First-principles data

With HSE, we obtain for a pair made of a C substitutional on O and an O monovacancy in ferroelectric orthorhombic hafnium(IV) oxide (charge -1, spin 1/2, on the O site with 3 Hf at a mean 2.10 Å and the O site with 4 Hf at a mean 2.18 Å, about C1 symmetry, nucleus: Hf with 5 O at 2.09 to 2.22 Å and 1 C at 2.10 Å, 3.91 Å from the atom with the most spin) (remark: hardly checked against measurements for such a metal; this charge is never the stable one; the electron may be partly the host's own; the orbital term is left out, and may be large; the isotropic part lacks core polarization) an isotropic hyperfine coupling constant of ¹⁷⁷Hf of 22.3 MHz and a ¹⁷⁷Hf anisotropic hyperfine parameter b (A∥ = a + 2b) of 5.52 MHz.